Calculated properties

gaseous BiCl2
functional: PBE0-D3(BJ)
Bi-Cl bond distance, center to ligand: 2.427 Å
central Bi atomic charge from intrinsic atomic orbitals: 0.76 e
atoms-in-molecules (AIM) charge of the central Bi atom: 1.06 e

gaseous BiCl2⁺, singlet, cation of: bismuth dichloride
functional: ωB97X-D3(BJ)
center-to-ligand Bi-Cl separation: 2.325 Å
θ(Cl–Bi–Cl): 99 deg